Simulation summary

gallium incorporated at one Si lattice site 3.2 Å beneath the Mo3Si(110) surface (Si-terminated) was studied in rev-vdW-DF2 (remark: this method missed its lab check on pure metals), where its energy change on replacing one silicon atom with gallium drawn from gaseous GaH3 less 3/2 H2, the removed atom going to solid silicon equals -0.97 eV. the C + Si system (two neutral atoms in free space) (lowest electronic state found, classical scattering by the repulsive part of the potential, by centre-of-mass energy) was studied in scalar-relativistic Hartree-Fock (remark: not checked against measurements), where its σMT(E = 100 eV) equals 1.85 Å², its σMT(E = 300 eV) equals 0.907 Å², its σMT(E = 1000 eV) equals 0.376 Å² and its σMT(E = 3000 eV) equals 0.136 Å². (cyclopentadienyl)tris(dimethylamido)hafnium adsorbed on a full inhibitor layer of isopropanol (bound by iPrOH + OH* → C3H7O* + H2O; 5.0 per nm²) on a-HfO2 (6.7 OH/nm²) (1.19 nm² cell, gas at 10 Pa) was studied in transition-state theory on rev-vdW-DF2//r2SCAN+rVV10 (remark: not checked against measurements; one patch of a glass that a learned potential made; with estimated vibrations), where its log10 θeq of the intact molecule at 250 °C, neglecting reactions equals -9.4. Within scalar-relativistic r2SCAN, the Li + B system (two neutral atoms in free space) (lowest electronic state found, spin-unrestricted) is found to have a 2M_S at R = 1.2 Å of 2, a 2M_S at R = 1.3 Å of 2, a 2M_S at R = 1.4 Å of 2, a 2M_S at R = 1.5 Å of 2, a 2M_S at R = 1.6 Å of 2 and a 2M_S at R = 1.8 Å of 2. The reaction Si-H + H2S → Si-SH + H2 of one molecule with one Si-H bond in hydrogenated amorphous silicon nitride (SiN:H) with 20% H (modelled as Si44N62H26) (at one 1.48 Å bond picked for a low product, with the attacked Si bonded to 1 H and 3 N, and the leaving H to 1 Si) was studied in r2SCAN on r2SCAN+rVV10 geometries (remark: the same calculation in r2SCAN+rVV10 missed its lab check on reaction energies; the glass is a bond-switching model), where its reaction energy (relative to the gas-phase molecule and pristine glass, by-product in the gas phase, negative if exothermic) equals -0.69 eV. Within PBE0-D4//rev-vdW-DF2, solid C9H18N3O6Sb (SMILES CN(C)C(=O)[O][Sb]([O]C(=O)N(C)C)[O]C(=O)N(C)C) (molecular crystal, space group P21/c, 4 formula units per primitive cell) (remark: the same calculation in rev-vdW-DF2 missed its lab check on differences between like compounds) is found to have an electronic sublimation energy (no vibrational corrections) of 135.4 kJ mol⁻¹, a ΔH_subl at 298 K (est., static energy less 2RT) of 130.4 kJ mol⁻¹ and a ΔE_disp (D4 part of the static sublimation energy) of 132.6 kJ mol⁻¹. the reaction InCl3(OH2)(g) → InCl2(OH2)(g) + Cl(g) was studied in B2GP-PLYP-D3(BJ)//ωB97X-D3(BJ) (remark: not checked against measurements), where its bond dissociation energy (BDE) at 0 K equals 3.80 eV. Within r2SCAN+rVV10, a rearranged form of bare C54-TiSi2(001), after adsorbing 5.1 H per nm² (1.57 nm² cell) is found to have a Q_Bader (mean, before modification) of surface Ti that ends up bonded to 1 added H of 1.24 e, an avg. Bader partial charge, surface Ti carrying 1 added H, after modification of 1.27 e, an average length of intact back bonds to Si and Ti before modification, for surface Ti that bonds to 1 added H of 2.648 Å and a ⟨d⟩ after modification (intact back bonds to Si and Ti, surface Ti with 1 added H) of 2.690 Å. the gas-phase ligand exchange PtCl2(CO)2 + SiH3N(CH3)2 → Pt(N(CH3)2)Cl(CO)2 + SiH3Cl was studied in ωB97M-V//ωB97X-D3(BJ), where its Eckart tunneling correction factor for the highest transition state at 100 °C equals 1, its Eckart tunneling correction factor for the highest transition state at 200 °C equals 1, its Eckart tunneling correction factor for the highest transition state at 300 °C equals 1 and its Eckart tunneling correction factor for the highest transition state at 400 °C equals 1. Within r2SCAN+rVV10, zinc-blende-type GaN alloyed with Zn and Zr at cation fractions of 8.33% and 8.33%, respectively (stress-free, one quasi-random Ga40Zn4Zr4N48 cell) (remark: not checked against measurements) is found to have a lattice constant a of 4.538 Å. SnI4 adsorbate on the (101) surface of α-cristobalite SiO2 with a single silanol coverage of 4.9 per nm² (coverage 0.61 per nm², intact) was studied in r2SCAN+rVV10 (remark: this method missed its lab check), where its adsorption energy E_ads (negative = exothermic) equals -0.70 eV. Within RPBE//rev-vdW-DF2, CFC(O)CCO(ads) → CFCO(ads) + CCO(ads) on Cu(111) is found to have a transition-state energy relative to the adsorbed reactant of 0.61 eV. Within harmonic transition-state theory on r2SCAN+rVV10//rev-vdW-DF2, the elementary step Ti(CH3CH(CH2)CH3)I3* → Ti(CH3C(CH2)CH3)I3* + H* over Al3Ti(110) with Al termination (remark: the same calculation in rev-vdW-DF2 missed its lab check on barriers; may include the slab's own magnetism; further bonds break past the saddle) is found to have a log10 of the rate constant of the forward reaction in s⁻¹ at 200 °C of 2.6, a log10 of the rate constant of the forward reaction in s⁻¹ at 300 °C of 4.5, a log10 of the rate constant of the forward reaction in s⁻¹ at 400 °C of 5.8 and a log10 of the reverse rate constant in s⁻¹ at 300 °C, per site at unit coverages of 8.3. Within ωB97M-V without VV10//ωB97X-D3(BJ), gaseous ZnMe(nPr) (name: methyl(propyl)zinc) (remark: not checked against measurements) is found to have a rotationally averaged electronic polarisability in the static limit of 11.6 Å^3. The reaction RuCpEt(CO)2 → RuC9H10O2* (in which the surface's Si-N bond parts; RuCpEt(CO)2 = dicarbonyl(cyclopentadienyl)(ethyl)ruthenium) at a full inhibitor layer of acetylacetone (enol) (bound by Hacac + NH2* → C5H7O2* + NH3; 3.4 per nm²) on amorphous Si3N4 film surface with NH2 and NH site densities of 4.3 and 4.3 nm⁻², respectively (1.16 nm² cell) was studied in HSE06-D3(BJ)//r2SCAN+rVV10 (remark: not checked against measurements; from a constrained structure, not a true saddle; its edge-sharing tetrahedra may be unusually reactive; one patch of a glass that a learned potential made; the slab has a lower form), where its ΔE‡ relative to the separated reactants equals 5.01 eV, its ETS − EIS, with the adsorbed state as initial state (IS) equals 5.67 eV and its TS energy on the inhibited surface relative to that on the uninhibited surface, each at its best site equals 4.74 eV. Within r2SCAN + T-matrix and Boltzmann transport, a carbon-for-boron substitution in cubic boron monoarsenide [#216] (neutral, 1 unpaired electron, 1e20 defects/cm³) (remark: this method missed its lab check; leaves out scattering by the defect's spin or reorientation; rough, as its electronic state depends on the k-points; sensitive to a small gap between the defect's levels) is found to have a drop in κ_lat at room temperature of 84 % and an additional thermal resistivity at room temperature of 3.7 m K/kW. Within PBE0-D3(BJ)//ωB97X-D3(BJ), the gas-phase formation of IrF5I and HF from IrF6 and HI by protonolysis (remark: the same calculation in ωB97M-V missed its lab check on activation energies; strong spin-orbit coupling is left out) is found to have a transition-state enthalpy at 298 K (relative to the separated reactants, quartet path, step 1 of 2) of 18.4 kJ/mol. Y-doped polar orthorhombic HfO2 (Pca2₁) with Y on 6.25% of cation sites and charge-compensating vacancies on 1.56% of O sites ((001) film at -2% biaxial strain, one quasi-random Hf30Y2O63 cell, single domain, axis 1 the long one and 3 along the polarization as counted from fluorite) was studied in r2SCAN+rVV10 (remark: not checked against measurements), where its piezoelectric tensor component e33 equals -0.84 C m⁻², its piezoelectric tensor component e31 equals -0.69 C m⁻², its piezoelectric tensor component e32 equals -1.46 C m⁻², its piezoelectric tensor component e15 equals 0.01 C m⁻² and its piezoelectric tensor component e24 equals 0.74 C m⁻². the gas-phase reaction GeCl2(py) → GeCl2 + pyridine (py: pyridine) was studied in a collision-limit estimate on PBE0-D3(BJ) (remark: not checked against measurements), where its log10 of the upper limit to the high-pressure-limit rate constant (s⁻¹) at 200 °C equals 7.5, its log10 of the upper limit to the high-pressure-limit rate constant (s⁻¹) at 300 °C equals 9.3 and its log10 of the upper limit to the high-pressure-limit rate constant (s⁻¹) at 400 °C equals 10.7. Within r2SCAN + a Boltzmann size-effect model, MgAg2In [#225] ((001) top surface, current along [110], single crystal with fully diffuse surfaces) (remark: not checked against measurements; its bulk resistivity comes from a calculation that missed its lab check; the lattice has imaginary phonons at 295 K in one or more functionals) is found to have a resistivity at 295 K for a film thickness of 5 nm of 18.0 uOhm cm, a resistivity at 295 K for a film thickness of 10 nm of 12.8 uOhm cm and a resistivity at 295 K for a film thickness of 20 nm of 9.67 uOhm cm. Within r2SCAN-D4//ωB97X-D3(BJ), gaseous ZrMeCl (name: chloro(methyl)zirconium) (remark: the singlet is spin-contaminated, so the true gap may differ much; a ground state's spin is unsure) is found to have an electronic energy difference (singlet minus triplet) of 0.12 eV. An O atom (bonded to 1 In and 2 Ga; 3.56 Å from the defect) at an O vacancy (charge 0; the missing O was bonded to 2 In and 2 Ga; nearest metals Ga at 1.8 Å, In at 1.8 Å, Ga at 2.2 Å, In at 2.8 Å and Ga at 3.5 Å) in amorphous oxide of In and Ga in the atomic ratio 1:2 was studied in r2SCAN meta-GGA (remark: such values missed their lab check; a learned potential made the glass; includes a lasting rearrangement of the glass), where its C_Q(¹⁷O) equals 5.13 MHz and its quadrupolar asymmetry parameter ηQ equals 0.28. The adsorbed product of the step O-H* + Hf(NEtMe)4 → O-Hf(NEtMe)3* + HNEtMe on bixbyite-phase In2O3(111) after hydroxylation, with 3.4 OH/nm² in bridging positions (coverage 0.56 per nm²) was studied in r2SCAN on r2SCAN+rVV10 geometries (remark: the product may have lower forms), where its change in vacuum level on adsorption (after minus before) equals 0.35 eV. the gas-phase ion-pair formation e⁻ + PH(iPr) → P(iPr)⁺ (rearranged) + H⁻ + e⁻ was studied in CCSD(T)//ωB97X-D3(BJ) (remark: not checked against measurements), where its Eth (thermochemical, 0 K) equals 10.52 eV.